Computed values

Ge DB with Ge_2O backbonding near the GeO₂/Ge(001) interface, 0.9 Å into the Ge from interface 1, total charge 0, reaction: Ge• + HF → Ge-F + H; r2SCAN meta-GGA (remark: one path at one site in one model; an end point may not be fully relaxed; the path dips below its start; the path dips below its end; not checked against measurements); reaction energy: 1.42 eV